Simulation summary

- amorphous In-Ga-Zn oxide (In:Ga:Zn = 2:2:1), Ga atom (bonded to 4 O; 2.76 Å from the defect) at interstitial H (charge -1; as a hydroxyl; nearest metals Ga at 2.3 Å, Ga at 2.8 Å, In at 2.9 Å, Zn at 2.9 Å and In at 3.3 Å): LAK on r2SCAN geometries (remark: such values missed their lab check; a learned potential made the glass; metals trap two of the electrons, and in HSE06 such forms are almost never as stable as charge +1; includes a lasting rearrangement of the glass) quadrupole interaction constant C_Q of the ⁷¹Ga nucleus -14.9 MHz
- amorphous InGaZnO₄, Ga atom (with a share of the trapped electrons; neighbours O at 1.90, 1.92 and 1.94 Å; nearest metal Zn at 2.59 Å; 3.98 Å from the defect) at an O vacancy holding one H (charge -1; as H on metal; the missing O was bonded to 1 In, 2 Ga and 1 Zn; nearest metals Ga at 1.8 Å, Ga at 2.1 Å, In at 2.3 Å, Zn at 2.4 Å and In at 3.7 Å): HSE06 on r2SCAN geometries (remark: such values missed their lab check; a learned potential made the glass; metals trap two of the electrons, and in HSE06 such forms are almost never as stable as charge +1) quadrupole interaction constant C_Q of the ⁷¹Ga nucleus 11.7 MHz, EFG tensor asymmetry 0.45
- amorphous InGaO_x (In/Ga = 3/1), Ga atom (bonded to 4 O; 3.76 Å from the defect) (the lower in coupling of 2 such) at interstitial H (charge -1; as H on metal; nearest metals In at 1.9 Å, In at 2.0 Å, In at 3.2 Å, In at 3.4 Å and In at 3.5 Å): HSE06 on r2SCAN geometries (remark: such values missed their lab check; a learned potential made the glass; usually not the lowest form at this charge) quadrupole interaction constant C_Q of the ⁷¹Ga nucleus 14.4 MHz
- amorphous InGaZnO_x (In/Ga/Zn molar ratio 1/1/4), Ga atom (with a share of the trapped electrons; neighbours O at 1.89, 1.91 and 1.94 Å; nearest metal Zn at 2.93 Å; 2.48 Å from the defect) at interstitial H (charge -1; as a hydroxyl; nearest metals Ga at 2.5 Å, In at 2.5 Å, In at 2.6 Å, In at 2.7 Å and Zn at 2.8 Å): LAK on r2SCAN geometries (remark: such values missed their lab check; a learned potential made the glass; it may ionize in a larger cell; metals trap two of the electrons, and in HSE06 such forms are almost never as stable as charge +1; includes a lasting rearrangement of the glass) quadrupole interaction constant C_Q of the ⁷¹Ga nucleus -11.8 MHz, EFG tensor asymmetry 0.49
- amorphous InGaO_x (In/Ga = 1/5), Ga atom (with a share of the trapped electrons; neighbours O at 1.91, 1.92 and 1.96 Å; nearest metal Ga at 2.57 Å; 1.44 Å from the defect) at an O vacancy (charge 0; the missing O was bonded to 3 Ga; nearest metals Ga at 1.4 Å, Ga at 1.5 Å, Ga at 2.3 Å, Ga at 2.7 Å and Ga at 3.4 Å): LAK on r2SCAN geometries (remark: such values missed their lab check; a learned potential made the glass; includes a lasting rearrangement of the glass; the sign means little, as η is near 1) quadrupole interaction constant C_Q of the ⁷¹Ga nucleus -17.0 MHz, EFG tensor asymmetry 0.90
- amorphous InGaZnO_x (In/Ga/Zn molar ratio 1/2/1), Ga atom (bonded to 4 O at 1.81 to 1.93 Å), defect-free, melt-quenched sample 1: r2SCAN with semicore states (remark: such values missed their lab check; a learned potential made the glass) quadrupole interaction constant C_Q of the ⁷¹Ga nucleus 18.0 MHz
- amorphous Ga₂O₃, Ga atom (bonded to 4 O; 3.05 Å from the defect) at an O vacancy (charge +2; the missing O was bonded to 3 Ga; nearest metals Ga at 2.0 Å, Ga at 2.1 Å, Ga at 2.7 Å, Ga at 3.0 Å and Ga at 3.0 Å): DFT (r2SCAN) (remark: such values missed their lab check; a learned potential made the glass) quadrupole interaction constant C_Q of the ⁷¹Ga nucleus 11.7 MHz, EFG tensor asymmetry 0.85
- amorphous InGaZnO_x (In/Ga/Zn molar ratio 1/4/1), Ga atom (bonded to 4 O; 2.46 Å from the defect) at an O vacancy holding two H (charge 0; as two H on metals; the missing O was bonded to 1 In and 2 Ga; nearest metals Ga at 2.1 Å, Ga at 2.4 Å, In at 2.5 Å, Ga at 2.9 Å and Ga at 3.3 Å): DFT (r2SCAN) (remark: such values missed their lab check; a learned potential made the glass) quadrupole interaction constant C_Q of the ⁷¹Ga nucleus 27.2 MHz, EFG tensor asymmetry 0.29
- amorphous In-Ga-Zn oxide (In:Ga:Zn = 1:3:6), Ga atom (bonded to 4 O; 3.18 Å from the defect) at interstitial H (charge -1; as H on metal; nearest metals Zn at 1.7 Å, In at 1.9 Å, Zn at 2.8 Å, Zn at 2.9 Å and Zn at 3.2 Å): LAK on r2SCAN geometries (remark: such values missed their lab check; a learned potential made the glass; usually not the lowest form at this charge) quadrupole interaction constant C_Q of the ⁷¹Ga nucleus -8.9 MHz
- amorphous GaZnO_x (Ga/Zn = 2/1), Ga atom (bonded to 4 O; 3.04 Å from the defect) at an O vacancy holding one H (charge -1; as H on metal; the missing O was bonded to 2 Ga and 1 Zn; nearest metals Ga at 1.3 Å, Ga at 2.0 Å, Zn at 2.1 Å, Ga at 3.1 Å and Ga at 3.3 Å): HSE06 on r2SCAN geometries (remark: such values missed their lab check; a learned potential made the glass; metals trap two of the electrons, and in HSE06 such forms are almost never as stable as charge +1) quadrupole interaction constant C_Q of the ⁷¹Ga nucleus -14.9 MHz
- amorphous InGaO_x (In/Ga = 1/1), Ga atom (bonded to 4 O; 2.81 Å from the defect) at an O vacancy (charge +2; the missing O was bonded to 1 In and 2 Ga; nearest metals Ga at 2.3 Å, Ga at 2.3 Å, Ga at 2.6 Å, Ga at 2.8 Å and In at 3.1 Å): DFT (r2SCAN) (remark: such values missed their lab check; a learned potential made the glass; the sign means little, as η is near 1) quadrupole interaction constant C_Q of the ⁷¹Ga nucleus -10.4 MHz, EFG tensor asymmetry 0.96
- amorphous In-Ga-Zn oxide (In:Ga:Zn = 1:1:2), Ga atom (neighbours O at 1.83, 1.84 and 1.92 Å; H at 1.60 Å; nearest metal Ga at 2.97 Å; 1.6 Å from the defect) at an O vacancy holding one H (charge +1; as H on metal; the missing O was bonded to 1 In, 1 Ga and 1 Zn; nearest metals Ga at 1.6 Å, In at 2.1 Å, Zn at 2.4 Å, Zn at 3.2 Å and Zn at 3.3 Å): HSE06 on r2SCAN geometries (remark: such values missed their lab check; a learned potential made the glass) quadrupole interaction constant C_Q of the ⁷¹Ga nucleus 18.7 MHz, EFG tensor asymmetry 0.55
- amorphous In-Ga-Zn oxide (In:Ga:Zn = 2:1:2), Ga atom (bonded to 4 O; 2.93 Å from the defect) at interstitial H (charge -1; as a hydroxyl; nearest metals Zn at 2.5 Å, In at 2.7 Å, Ga at 2.7 Å, Ga at 2.9 Å and Ga at 3.0 Å): DFT (r2SCAN) (remark: such values missed their lab check; a learned potential made the glass; it may ionize in a larger cell; metals trap two of the electrons, and in HSE06 such forms are almost never as stable as charge +1; includes a lasting rearrangement of the glass) quadrupole interaction constant C_Q of the ⁷¹Ga nucleus 26.8 MHz, EFG tensor asymmetry 0.37
- amorphous InGaO_x (In/Ga = 2/1), Ga atom (bonded to 4 O; 3.76 Å from the defect) at interstitial H (charge +1; as a hydroxyl; nearest metals Ga at 2.4 Å, In at 2.7 Å, Ga at 2.8 Å, Ga at 3.0 Å and In at 3.2 Å): HSE06 on r2SCAN geometries (remark: such values missed their lab check; a learned potential made the glass) quadrupole interaction constant C_Q of the ⁷¹Ga nucleus 17.3 MHz
- amorphous In-Ga-Zn oxide (In:Ga:Zn = 1:3:2), Ga atom (bonded to 4 O at 1.81 to 1.93 Å), defect-free, quenched sample 2: DFT (r2SCAN) (remark: such values missed their lab check; a learned potential made the glass) quadrupole interaction constant C_Q of the ⁷¹Ga nucleus 19.0 MHz, EFG tensor asymmetry 0.76
- amorphous InGaZnO_x (In/Ga/Zn molar ratio 4/2/3), Ga atom (bonded to 5 O; 2.33 Å from the defect) at interstitial H (charge +1; as a hydroxyl; nearest metals Ga at 2.3 Å, Zn at 2.4 Å, Ga at 2.8 Å, In at 3.1 Å and Zn at 3.2 Å): DFT (r2SCAN) (remark: such values missed their lab check; a learned potential made the glass) quadrupole interaction constant C_Q of the ⁷¹Ga nucleus -14.1 MHz, EFG tensor asymmetry 0.32
- amorphous InGaZnO_x (In/Ga/Zn molar ratio 4/1/1), Ga atom (bonded to 4 O; 3.63 Å from the defect) at an O vacancy (charge +2; the missing O was bonded to 3 In and 1 Zn; nearest metals In at 2.3 Å, In at 2.4 Å, In at 2.4 Å, Zn at 2.7 Å and Ga at 3.6 Å): LAK on r2SCAN geometries (remark: such values missed their lab check; a learned potential made the glass; includes a lasting rearrangement of the glass) quadrupole interaction constant C_Q of the ⁷¹Ga nucleus -10.0 MHz
- amorphous In-Ga oxide (In:Ga = 1:2), Ga atom (bonded to 5 O at 1.89 to 1.99 Å), defect-free, quenched sample 2: DFT (r2SCAN) (remark: such values missed their lab check; a learned potential made the glass) quadrupole interaction constant C_Q of the ⁷¹Ga nucleus -17.0 MHz, EFG tensor asymmetry 0.76
- amorphous GaZnO_x (Ga/Zn = 5/1), Ga atom (bonded to 5 O at 1.88 to 1.99 Å), defect-free, melt-quenched sample 1: DFT (r2SCAN) (remark: such values missed their lab check; a learned potential made the glass) quadrupole interaction constant C_Q of the ⁷¹Ga nucleus 12.1 MHz, EFG tensor asymmetry 0.42
- amorphous InGaZnO_x (In/Ga/Zn molar ratio 2/1/3), Ga atom (bonded to 4 O; 3.34 Å from the defect) at interstitial H (charge +1; as a hydroxyl; nearest metals Ga at 2.4 Å, In at 2.6 Å, In at 2.7 Å, In at 2.8 Å and In at 3.1 Å): LAK on r2SCAN geometries (remark: such values missed their lab check; a learned potential made the glass) quadrupole interaction constant C_Q of the ⁷¹Ga nucleus -20.7 MHz
- amorphous In-Ga-Zn oxide (In:Ga:Zn = 2:1:1), Ga atom (bonded to 4 O; 2.56 Å from the defect) at interstitial H (charge +1; as a hydroxyl; nearest metals In at 2.4 Å, In at 2.5 Å, Ga at 2.6 Å, In at 2.8 Å and In at 3.0 Å): LAK on r2SCAN geometries (remark: such values missed their lab check; a learned potential made the glass) quadrupole interaction constant C_Q of the ⁷¹Ga nucleus -17.2 MHz